Calculated properties

Formula & Space group & System & Theory & Remark & Result \\
\hline
Ru (ruthenium) & P63/mmc, hexagonal & pure shear stress on the (11-20) plane in the [0001] direction & DFT (r2SCAN) & past the first instability in r2SCAN & ε⊥ (normal to the slip plane) at shear strain γ = 14% 0.2 %; ε⊥ (normal to the slip plane) at shear strain γ = 17.5% 0.1 %; ε⊥ (normal to the slip plane) at shear strain γ = 19.2% -0.1 %; ε⊥ (normal to the slip plane) at shear strain γ = 21% -0.4 % \\
HfN & Fm-3m & in shear on (111) along [11-2], other stresses relaxed & DFT (r2SCAN) & past the first instability in r2SCAN & ε⊥ (normal to the slip plane) at shear strain γ = 49% 19.7 % \\
CuPd intermetallic & Pm-3m, cubic & pure shear stress on the (110) plane in the [1-11] direction & DFT (r2SCAN) & past the first instability in r2SCAN & ε⊥ (normal to the slip plane) at shear strain γ = 7% 0.5 %; ε⊥ (normal to the slip plane) at shear strain γ = 7.9% 0.7 %; ε⊥ (normal to the slip plane) at shear strain γ = 8.8% 0.8 %; ε⊥ (normal to the slip plane) at shear strain γ = 10.5% 1.1 %; ε⊥ (normal to the slip plane) at shear strain γ = 11.4% 1.2 %; ε⊥ (normal to the slip plane) at shear strain γ = 11.8% 1.2 % \\